Calculations on polar orthorhombic (Pca21) Hf0.5Zr0.5O2 with Sr on 3.12% of the cation sites and W on 3.12% of the cation sites (stress-free, one quasi-random Hf15Zr15SrWO64 cell) with HSE06 (remark: not checked against measurements) yield a ⟨ε∞⟩ of 4.56.
Calculations on tetragonal P42/nmc ZrO2 with Ca and W substituting 3.12% and 3.12% of the cations, respectively (stress-free, one quasi-random Zr30CaWO64 cell) with LDA (remark: not checked against measurements) yield a ⟨ε∞⟩ of 5.59.
Calculations on polar orthorhombic (Pca21) Hf0.5Zr0.5O2 with Mg on 3.12% of the cation sites and Ta on 6.25% of the cation sites (stress-free, one quasi-random Zr15Hf14Ta2MgO64 cell) with r²SCAN+rVV10 (remark: not checked against measurements) yield a ⟨ε∞⟩ of 4.92.
Calculations on polar o-ZrO2 with 18.8% of the cations replaced by Tb and 4.69% of the O sites left vacant as compensation (stress-free, one quasi-random Zr26Tb6O61 cell) with PBEsol (remark: not checked against measurements; the polar phase is strongly distorted; a more distorted form of the stress-free polar phase is lower) yield a ⟨ε∞⟩ of 5.26.
Calculations on monoclinic (P21/c) ZrO2 with Al on 12.5% of the cation sites and compensating vacancies on 3.12% of the O sites, with the dopants filling adjacent cation planes in turn, normal to the polar phase's c axis (stress-free, Zr28Al4O62 cell) with PBEsol (remark: not checked against measurements) yield a ⟨ε∞⟩ of 5.00.
Calculations on cation-codoped polar orthorhombic HfO2 containing Al (6.25% of cation sites) and W (3.12% of cation sites) (stress-free, one quasi-random Hf29Al2WO64 cell) with PBEsol (remark: not checked against measurements) yield a ⟨ε∞⟩ of 5.15.
Calculations on Ta,N-codoped polar orthorhombic Hf0.5Zr0.5O2 (Pca2₁) with Ta on 12.5% of cation sites and N on 6.25% of anion sites (stress-free, one quasi-random Hf14Zr14Ta4O60N4 cell) with LDA (remark: not checked against measurements) yield a ⟨ε∞⟩ of 5.72.
Calculations on tetragonal P42/nmc HfO2 with Sc and P substituting 6.25% and 6.25% of the cations, respectively (stress-free, one quasi-random Hf28Sc2P2O64 cell) with r2SCAN (remark: not checked against measurements; the tetragonal cell is distorted, and is tetragonal only on average; the cell is held, and may deform if free) yield a ⟨ε∞⟩ of 4.58.
With HSE06, we obtain for polar orthorhombic (Pca21) ZrO2 with Ho on 6.25% of the cation sites and compensating vacancies on 1.56% of the O sites (stress-free, one quasi-random Zr30Ho2O63 cell) (remark: not checked against measurements) a ⟨ε∞⟩ of 4.61.